Simulation summary

At the HSE06 (partly with r2SCAN force constants) + T-matrix and Boltzmann transport level, O substituting for C in 4H-SiC in P63mc, no. 186 (4H polytype, hexagonal (h) C site, charge +2, no free-carrier scattering, 1e20 defects/cm³) (remark: the same calculation in r2SCAN missed its lab check on dopants that give free carriers; the defect's scattering is probably a little low) shows a κ_lat perpendicular to c at 300 K of 275 W/(m K) and a lattice thermal conductivity along the c axis at 300 K of 229 W/(m K).